DFT results

| formula | space group | system | functional | remark | result |
|---|---|---|---|---|---|
| Y2SnC | R-3m | - | PET-OMat-S (machine-learned potential) | - | bulk modulus 73 GPa |
| B₂CSe | #122 | - | PET-OMAD-S (machine-learned potential) | - | volume 9.7 Å³ per atom |
| CuGeSiP₃ | #8 | - | r²SCAN | without LO-TO splitting | top optical phonon 503 cm⁻¹ |
| SnGeSeTe | #11 | under uniaxial strain of +1% in the [010] direction | rVV10 | - | energy relative to the unstrained cell 0.357 meV/atom; uniaxial stress, positive in tension 0.402 GPa |
| In2Sb | P63/mmc | on the lattice of In2Bi | LDA | doubtful | density of states within about 0.2 eV of the Fermi level 0.415 states/eV per atom |
| NaCuC₂ | #123 | - | r²SCAN | - | lowest optical phonon at the zone centre (negative if imaginary) 98.68 cm⁻¹ |
| ZrSn₂ | #70 | - | LDA | - | computed band gap 0.00 eV |
| MoRu₂ | #187 | - | WC | - | computed band gap 0.00 eV |
| Zr₃SeS₅ | #146 | biaxial ε∥ = +1%, (0001) plane | HSE06+D3 | - | lowest optical phonon at the zone centre (negative if imaginary) 65.22 cm⁻¹ |
| Sr₂PtCu₃ | #166 | same cell size and shape as Sr₂PtPd₃ | r²SCAN | - | resistivity times mean free path, ρλ (along c) 16.87 10⁻¹⁶ Ω m² |
| Al₂BP₃ | #119 | under +6.75% shear between [001] and [110] | GGA-PBEsol | - | energy relative to the unstrained cell 16.86 meV/atom; shear stress 4.654 GPa |
| NaBa₄AuC₂O₁₀ | #121 | 12 GPa | LDA | - | computed smallest direct gap 2.628 eV |
| Ga₃P₂As | #119 | - | r²SCAN | - | volume 21.0 Å³ per atom |
| VMo₃ | #71 | - | PET-MAD-S 1.6 (machine-learned potential) | without LO-TO splitting | top optical phonon 250 cm⁻¹ |
| CrAlH₆ | #148 | - | HSE06 | - | lowest optical phonon at the zone centre (negative if imaginary) 282.5 cm⁻¹ |
| Li₇TaO₆ | #146 | biaxial ε∥ = +2.4%, (0001) plane | r²SCAN | - | energy relative to the unstrained cell 5.849 meV/atom; mean in-plane stress, positive in tension 4.100 GPa |